Calculations on the first intermediate in the aqueous cleavage of the Si-O bond of SiH3-OSiH3 (a cluster model of hydrogen silsesquioxane) by acid hydrolysis with H3O⁺ (3 further explicit waters, etchant at 1 mol/L, associative path; at this point: adduct) with ωB97M-V/SMD//B3LYP-D4 yield a Si-O Wiberg bond order (bond to the leaving group) of 0.59, an intrinsic atomic orbital charge on the central Si of 0.97 e and an intrinsic atomic orbital charge on the leaving O of -0.99 e.